DFT-r2SCAN run on Np2Sb in P63/mmc finished: sizes of spin moments (with spin-orbit coupling, Np) = 0.00 μB